Simulation summary

G0W0@ωB97X-D3(BJ)//ωB97X-D3(BJ) predicts that gaseous SiH2(CO) (name: carbonyldihydridosilicon) (remark: not checked against measurements) has a binding energy of the occupied level numbered 6 from the HOMO, degenerate sets counted once of 20.5 eV and a binding energy of the occupied level numbered 7 from the HOMO, degenerate sets counted once of 36.1 eV.
G0W0@ωB97X-D3(BJ)//ωB97X-D3(BJ) predicts that gaseous GeHF3 (name: trifluorogermane) (remark: not checked against measurements) has a binding energy of the occupied level numbered 6 from the HOMO, degenerate sets counted once of 20.7 eV and a binding energy of the occupied level numbered 7 from the HOMO, degenerate sets counted once of 37.4 eV.